Task: estimate the r²SCAN result for Ba3FeBi2O9 (space group P-3m1).
Answer: minimum optical phonon frequency ω_min at the Γ point (imaginary modes negative) 73.43 cm⁻¹

Q: What does r²SCAN give for MgNiTh2N4 (space group Pmm2, no. 25) (shear strain of +3% between the [001] and [100] directions)?
A: The minimum optical phonon frequency ω_min at the Γ point (imaginary modes negative) is 57.82 cm⁻¹.

Task: estimate the rev-vdW-DF2 result for MgAl2Se4 (space group I-42m, no. 121).
Answer: minimum optical phonon frequency ω_min at the Γ point (imaginary modes negative) 87.80 cm⁻¹, κ_l,avg (300 K) 10.58 W/(m K), in-plane (⊥ c) lattice thermal conductivity at room temperature 12.88 W/(m K), c-axis κ_lat at room temperature 5.992 W/(m K) and Tr(κ_L)/3 at room temperature with zero isotopic mass variance 11.14 W/(m K)

Task: estimate the rVV10 result for massicot (PbO) (under biaxial strain of +0.5% in the (100) plane).
Answer: minimum optical phonon frequency ω_min at the Γ point (imaginary modes negative) 50.87 cm⁻¹